Computed values

Ba2Ca2Cu3O8 in I4/mmm, (001) surface / DFT-r2SCAN / surface formation energy 0.38 J/m²
Hf18C12Te5 in P-31m / DFT-r2SCAN / magnetic moment per atom 0.00 μB/atom
Sc2GeTe in R-3m / DFT-r2SCAN / incompressibility 72 GPa
BiRhO3 in R-3 / DFT-HSE06 / magnetic moment per atom 0.00 μB/atom
LiBa24Sb6I29 in Cm, (201) surface / DFT-r2SCAN / surface formation energy 0.15 J/m²
Ba4Ge2O in P2_1/m / r2SCAN+rVV10 / elongation of the equilibrium crystal shape 1.17 / flatness of the Wulff polyhedron 1.39 / fraction of the Wulff shape covered by the predominant {hkl} family 19 % / surface energy weighted by Wulff facet area fractions 0.49 J/m² / 5 nm particle formation energy -1.074 eV/atom / sphericity of the Wulff shape 0.93
Ti3TaO2 in Cmcm / DFT-r2SCAN / shear modulus μ 75 GPa / Young's modulus (Y) 199 GPa
BaSi3O7 in Ama2 / DFT-r2SCAN / shear modulus μ 35 GPa / Young's modulus (Y) 86 GPa
Mg3ZnS4 in I-42m / DFT-r2SCAN / stabilisation energy of the self-trapped hole relative to the delocalised hole 0.01 eV / STH level depth 0.66 eV
HfRu(CN)6 in Fm-3m / DFT-r2SCAN / average volume per atom 21.5 Å³ per atom
TaPd3 in Pmmn / DFT-r2SCAN / incompressibility 226 GPa
Cs4Li3AlAs2Te2 in Pccm / G0W0@r2SCAN / theoretical electronic energy gap E_g in the G0W0 approximation 2.85 eV
Ta29AsN50 in Cm / DFT-r2SCAN / average volume per atom 12.8 Å³ per atom
ZnBeS2 in Pmc21 / DFT-r2SCAN / incompressibility 87 GPa
Cs2SrSnO4 in I-4 / DFT-HSE06 / magnetic moment per atom 0.00 μB/atom
SrB5C2N2H3 in Pc / DFT-HSE06 / average volume per atom 9.5 Å³ per atom